Computed values

We ran scalar-relativistic LDA on the isolated neutral Sc–Ag diatomic system (lowest state found, classical two-body scattering using the repulsive portion of V(R), COM collision energy) (remark: not checked against measurements) and found that its σ_MT(E = 100 eV) is 3.98 Å², its σ_MT(E = 300 eV) is 2.47 Å², its σ_MT(E = 1000 eV) is 1.36 Å² and its σ_MT(E = 3000 eV) is 0.694 Å². When the isolated neutral H–Sb diatomic system (lowest state found, classical two-body scattering using the repulsive portion of V(R), COM collision energy) is calculated with scalar-relativistic Hartree-Fock (remark: not checked against measurements), the σ_MT(E = 100 eV) is 1.20 Å², the σ_MT(E = 300 eV) is 0.553 Å², the σ_MT(E = 1000 eV) is 0.204 Å² and the σ_MT(E = 3000 eV) is 0.0655 Å². We ran scalar-relativistic MP2 on the isolated neutral Be–In diatomic system (lowest state found, classical two-body scattering using the repulsive portion of V(R), COM collision energy) (remark: not checked against measurements) and found that its σ_MT(E = 100 eV) is 2.41 Å², its σ_MT(E = 300 eV) is 1.33 Å², its σ_MT(E = 1000 eV) is 0.579 Å² and its σ_MT(E = 3000 eV) is 0.241 Å². We ran scalar-relativistic LDA on the isolated neutral H–Ru diatomic system (lowest state found, classical two-body scattering using the repulsive portion of V(R), COM collision energy) (remark: not checked against measurements) and found that its σ_MT(E = 100 eV) is 1.04 Å², its σ_MT(E = 300 eV) is 0.510 Å², its σ_MT(E = 1000 eV) is 0.179 Å² and its σ_MT(E = 3000 eV) is 0.0566 Å².